Computed values

crystal & system & functional & remark & mean length of the stretching bonds [Å] & Cartesian force constant between the bond's two atoms (along the bond) [eV/Å²] \\
\hline
α-cristobalite SiO$_2$(101) surface with 4.9 single silanol groups per nm² & band of the symmetric Mo-Cl stretch of Cl bonded to Mo (mixed with the skeletal bend at Mo bonded to two Cl and three O; torsion of OH bonded to Si; one mode per cell) at the reacting site after the step O-MoOCl3* + H2O → O-MoOCl2(OH)* + HCl (earlier: MoOCl4 binds at O-H and loses Cl as HCl), simulation cell of 1.6 nm² & r²SCAN+rVV10 & the product may have lower forms & 2.369 & 7.5 \\